First-principles data

When the reaction AsH3(g) → AsH2* + H* (dissociative adsorption; AsH2 goes to the Ga atom and H to the Sb atom) at two bonded surface atoms (bare Ga and bare Sb) on clean GaAs(110) surface (1.35 nm² supercell) is calculated with r2SCAN+rVV10, the new As-Ga bond length in the product is 2.43 Å and the new H-Sb bond length in the product is 1.75 Å.